With r2SCAN ΔSCF, we obtain for a Ga atom (neighbours O at 1.84, 1.86, 1.88 and 1.89 Å; nearest metal Ga at 3.10 Å) in In-Ga-O in the amorphous phase (In:Ga at. ratio 1:2) (defect-free quenched configuration #1) (remark: not checked against measurements; a learned potential made the glass) a Ga 2p core-level binding energy shift relative to the Ga average in the defect-free film of 0.03 eV. With hybrid DFT (HSE06), we obtain for migration of the Ca interstitial in monoclinic IGZO (#10) (with its cations ordered, path: the lowest for long-range travel along one line, charge +2) (remark: not checked against measurements) a barrier height for migration of 1.45 eV. With DFT (r2SCAN), we obtain for Mg2Pb (Pnma) (axes b < a < c) a lattice constant a of 7.629 Å, a unit-cell parameter b of 4.506 Å and a length of lattice vector c of 8.634 Å. With B2GP-PLYP-D3(BJ)//ωB97X-D3(BJ), we obtain for the electron-induced ion-pair dissociation of gaseous In(SiCl₃)Cl₂ into SiCl₃⁺ and InCl₂⁻ (remark: not checked against measurements) an Eth (thermochemical, 0 K) of 7.04 eV. With RPBE on rescaled rev-vdW-DF2 geometries, we obtain for the Mo_Ir defect 2.2 Å below the Ir(111) surface (remark: the same calculation in rev-vdW-DF2 missed its lab check on pure metals) a reaction energy ΔE for host + Mo(s) → Mo-substituted host + Ir(s) of -1.68 eV and a segregation energy E_seg with respect to the same type of site at a depth of 4.4 Å (negative if this site is favoured) of -0.45 eV. Calculations on the open step edge parallel to [11̄00] between (0001) terraces of hexagonal titanium (#194) (unreconstructed monatomic steps, vicinal (112̄4) surface, terrace width 2.9 Å, averaged over the two alternating steps) with DFT-PBEsol (remark: the same calculation in r2SCAN+rVV10 missed its lab check) yield an E_step per period along the step of 672 meV and a formation energy per unit length of step edge of 133.9 meV/Å. Calculations on the reaction H2 → H* + H* (on the surface's metal atoms) on bare cubic TaN(100), distorted (1.54 nm² cell, gas at 10 Pa) with transition-state theory on optB88-vdW//r2SCAN+rVV10 (remark: r2SCAN+rVV10 missed its lab check on barriers; a structure isn't fully relaxed; assumes that the H is carried off; its electronic state is in doubt; the ideal slab's distortion is peculiar to this cell) yield a log10(net TOF / s⁻¹) at 150 °C, without competing reactions of -0.8, a log10(net TOF / s⁻¹) at 250 °C, without competing reactions of -0.1, a log10(net TOF / s⁻¹) at 350 °C, without competing reactions of 0.4 and a log10(net TOF / s⁻¹) at 450 °C, without competing reactions of 0.7. Calculations on the gas-phase ligand-exchange reaction In(CH₃)₃ + SiH₂Cl₂ → InH(CH₃)₂ + SiHCl₂CH₃ with transition-state theory with Eckart tunneling on PW6B95-D3(BJ)//ωB97X-D3(BJ) (remark: not checked against measurements) yield a log10(k∞/cm³ molecule⁻¹ s⁻¹) at 100 °C of -26.2, a log10(k∞/cm³ molecule⁻¹ s⁻¹) at 200 °C of -24.0, a log10(k∞/cm³ molecule⁻¹ s⁻¹) at 300 °C of -22.5 and a log10(k∞/cm³ molecule⁻¹ s⁻¹) at 400 °C of -21.5. Calculations on the gas-phase dissociative ionization e⁻ + InCl2(dmae) → InCl(dmae) + Cl⁺ + 2 e⁻ (dmae: 2-dimethylaminoethoxo) with ωB97M-V//ωB97X-D3(BJ) (remark: not checked against measurements) yield an Eth (thermochemical, 0 K) of 17.07 eV. With hybrid DFT (HSE06), we obtain for the H-Si pair (Hᵢ–Si_C) in 4H-silicon carbide (4H polytype, charge 0, spin 1/2, on the hexagonal site of C, about Cs symmetry, nucleus: C with 4 Si at 1.87 to 1.90 Å, 4.78 Å from the atom with the most spin) (remark: this charge is never the stable one) a ¹³C Fermi contact term a of 19.1 MHz, an axial component b of the carbon-13 hyperfine tensor (A∥ = a + 2b) of 2.98 MHz, a net unpaired spin inside the atomic Voronoi polyhedron of 0.032 electrons, a local s-channel spin population (PAW-sphere projection) of 0.003 electrons and a net p-electron spin within the atom's projector augmented-wave sphere of 0.014 electrons. With RPBE//rev-vdW-DF2, we obtain for Ni(111) with adsorbed HCOO (remark: the same calculation in rev-vdW-DF2 missed its lab check) a formation energy relative to H₂O(g), CH₄(g) and H₂(g) of 1.95 eV. Calculations on gaseous Co(hfac)3 (hfac: hexafluoroacetylacetonato) with ωB97M-V//PBE0-D3(BJ) yield an electronic ground-state spin multiplicity of 1.